First-principles data

At the HISS level, tungsten in place of indium plus added hydrogen close to where amorphous Al2O3 meets the (001) surface of bixbyite-phase In2O3 (0.9 Å from interface 1, on the bixbyite In2O3 side) (remark: one site in one model; the passivant doesn't stay bonded at the defect; its depth differs with its charge; not checked against measurements) shows a H binding energy at fixed charge state q = +3 (free-atom reference, positive = bound) of 3.16 eV, a H binding energy at fixed charge state q = +2 (free-atom reference, positive = bound) of 1.40 eV, a BE w.r.t. free H atom (EF at bixbyite In2O3 VB edge, positive = bound) of 5.86 eV, an Eb vs. free H atom (EF = Ev + Eg/2 in bixbyite In2O3, > 0 if bound) of 4.09 eV and an Eb vs. free H atom (EF = Ec of bixbyite In2O3, > 0 if bound) of 2.42 eV.
According to HSE06 hybrid DFT, a C dangling bond (backed by three Si) with added H near the interface of SiO2 on the polar faces of 4H-SiC (model 3) (0.9 Å into the 4H-SiC from interface 2, the C face, (000-1), of 4H-SiC against SiO2) (remark: one site in one model; a lower structure may be missing; this method missed its lab check) has a H binding energy at fixed charge state q = 0 (free-atom reference, positive = bound) of 4.46 eV, an energy gained on binding a free H atom with the Fermi level at the top of the 4H-SiC valence band of 4.46 eV, a hydrogen binding energy referenced to the isolated atom (Fermi energy at the center of the 4H-SiC bandgap, positive if favorable) of 4.46 eV and a binding energy relative to an isolated H atom with the Fermi level at the conduction band minimum of 4H-SiC (positive = bound) of 3.04 eV.